DFT results

formula & space group & theory & result \\
\hline
ScPt2Cd & P4/mmm, No. 123 & MACE-MPA-0 (machine-learned potential) & volume 17.6 Å³/atom \\
HfMnIr2Co2Ga2 & P-4m2, No. 115 & HSE06 hybrid DFT & density of states within about 0.2 eV of the Fermi level 0.211 states/eV per atom; spin polarisation near the Fermi level 9.35 %; largest spin moment on one atom 3.704 μB \\